According to CHGNet 0.3.0 (machine-learned potential), ZrNi2Si2 (I4/mmm) (+2% biaxial strain in the (001) plane) has an energy relative to the unstrained cell of 4.778 meV/atom and a mean in-plane stress, positive in tension of 2.305 GPa. According to PET-OMat-S (machine-learned potential), CoIr5Ta2 (Amm2) (+1% biaxial strain in the (001) plane, other dimensions held) has an energy relative to the unstrained cell of 6.607 meV/atom and a mean in-plane stress, positive in tension of 7.066 GPa. According to Stillinger-Weber (force field), Cd2Hg4S3Se3 (P1) (+2% biaxial strain in the (010) plane) has an energy relative to the unstrained cell of 6.596 meV/atom and a mean in-plane stress, positive in tension of 1.974 GPa. At the CHGNet 0.3.0 (machine-learned potential) level, SrCuO2 (Cmcm) (-3.6% uniaxial strain along [001], other dimensions held) shows an energy relative to the unstrained cell of 10.31 meV/atom and a uniaxial stress, positive in tension of -7.030 GPa.